Computed values

monoclinic Fe1 O5 Rb1 S1 [P21, monoclinic] was studied in HSE06, where its calculated minimum direct energy gap equals 4.38 eV and its mass density equals 2.94 g/cm^3.

Within HSE06, monoclinic B1 La1 Mo1 O6 [P21, monoclinic] is found to have a calculated minimum direct energy gap of 5.29 eV.

Mn2TiO5 [Cmcm] was studied in r²SCAN+U, where its calculated minimum direct energy gap equals 0.90 eV.

monoclinic La1 O1 Sc1 Se2 [P21/m, monoclinic] was studied in HSE06, where its calculated minimum direct energy gap equals 2.29 eV.

Within HSE06, orthorhombic Cu1 K1 Se3 Ti1 [Cmcm, orthorhombic] is found to have a calculated minimum direct energy gap of 0.21 eV.

Within PBE, Ba2FeH6 [Fm-3m] is found to have a calculated minimum direct energy gap of 1.20 eV.

trigonal Cl5 Cu1 Li4 [P3m1, trigonal] was studied in HSE06, where its calculated minimum direct energy gap equals 4.29 eV.

cubic Ge1 Li4 O4 [P-43m, cubic] was studied in HSE06, where its calculated minimum direct energy gap equals 6.11 eV.

TlInI2 [Pmma] was studied in HSE06, where its calculated minimum direct energy gap equals 1.91 eV.

Within HSE06, RbYW2O8 [P4/nnc] is found to have a calculated minimum direct energy gap of 6.14 eV, a mass density of 5.98 g/cm^3 and a decomposition energy (negative if stable) of 19 meV per atom.

Within HSE06, Li5AlO4 [Pmmn] is found to have a calculated minimum direct energy gap of 6.82 eV, a mass density of 2.27 g/cm^3 and a decomposition energy (negative if stable) of -20 meV per atom. In experiments on Li5AlO4 (phase not stated), the density is 2.22 g/cm³.

monoclinic O5 Y2 Zr1 [P21/m, monoclinic] was studied in HSE06, where its calculated minimum direct energy gap equals 5.84 eV.

Within HSE06, hexagonal Br2 H1 Y1 [P63/mmc, hexagonal] is found to have a calculated minimum direct energy gap of 4.64 eV.

triclinic Cr1 Mn2 O6 [P-1, triclinic] was studied in r²SCAN+U, where its calculated minimum direct energy gap equals 0.78 eV.

tetragonal Cr1 O1 [P42/mmc, tetragonal] was studied in HSE06, where its calculated minimum direct energy gap equals 2.81 eV and its mass density equals 4.82 g/cm^3.

Ba2ZnP2 [Ibam] was studied in HSE06, where its calculated minimum direct energy gap equals 1.42 eV.

rhombohedral BS was studied in HSE06, where its calculated minimum direct energy gap equals 4.27 eV.

Within HSE06, orthorhombic Al1 F1 O1 [Pnma, orthorhombic] is found to have a calculated minimum direct energy gap of 7.30 eV, a mass density of 3.40 g/cm^3 and a decomposition energy (negative if stable) of 76 meV per atom.

Mg5N2TeBr2 [I4/mmm] was studied in r²SCAN+rVV10, where its calculated minimum direct energy gap equals 2.89 eV.

Within r²SCAN+rVV10, tetragonal Eu1 Pb1 Te2 [P4/mmm, tetragonal] is found to have a calculated minimum direct energy gap of 0.20 eV.

α-MoCl3 [C2/m] was studied in HSE06+D3, where its calculated minimum direct energy gap equals 3.19 eV and its mass density equals 3.66 g/cm^3. When it is measured, the density is 3.74 g/cm³ (α).

Within HSE06, rhombohedral Cl1 Hf3 N3 Se1 [R-3m, rhombohedral] is found to have a calculated minimum direct energy gap of 3.02 eV.

cubic Hg1 Rb2 S2 [Pa-3, cubic] was studied in r²SCAN+rVV10, where its calculated minimum direct energy gap equals 2.66 eV.

Within HSE06, monoclinic K1 Sn1 [C2/c, monoclinic] is found to have a calculated minimum direct energy gap of 1.29 eV.